Calculations on 3-layer WS2 with mixed 3R/2H stacking (AbA BcB CbC) (stacking listed bottom to top, anions in uppercase) with rev-vdW-DF2 (remark: not checked against measurements) yield a site-averaged electrostatic potential difference φ_2 − φ_1 (layers indexed bottom to top) of -52.5 mV and a site-averaged electrostatic potential difference φ_3 − φ_2 (layers indexed bottom to top) of -8.7 mV.
With HSE06 on r2SCAN+rVV10 geometries, we obtain for a 5-layer stack of MoS2 in AbA BcB CaC BcB CaC stacking (stacking listed bottom to top, anions in uppercase) (remark: not checked against measurements) a site-averaged electrostatic potential difference φ_2 − φ_1 (layers indexed bottom to top) of -43.3 mV, a site-averaged electrostatic potential difference φ_3 − φ_2 (layers indexed bottom to top) of -50.4 mV, a site-averaged electrostatic potential difference φ_4 − φ_3 (layers indexed bottom to top) of 49.6 mV and a site-averaged electrostatic potential difference φ_5 − φ_4 (layers indexed bottom to top) of -56.2 mV.
Calculations on WSe2 (3 layers, stacked AbA BcB CaC) (stacking listed bottom to top, anions in uppercase) with optB86b-vdW (remark: not checked against measurements) yield a site-averaged electrostatic potential difference φ_2 − φ_1 (layers indexed bottom to top) of -41.1 mV and a site-averaged electrostatic potential difference φ_3 − φ_2 (layers indexed bottom to top) of -58.5 mV.
Calculations on a 5-layer stack of BN in Ab Bc Cb Bc Ab stacking (sites lettered from the bottom, anions in capitals) with HSE06 on r2SCAN+rVV10 geometries (remark: not checked against measurements) yield a site-averaged electrostatic potential difference φ_2 − φ_1 (layers indexed bottom to top) of 132.4 mV, a site-averaged electrostatic potential difference φ_3 − φ_2 (layers indexed bottom to top) of 4.0 mV, a site-averaged electrostatic potential difference φ_4 − φ_3 (layers indexed bottom to top) of -4.0 mV and a site-averaged electrostatic potential difference φ_5 − φ_4 (layers indexed bottom to top) of -132.4 mV.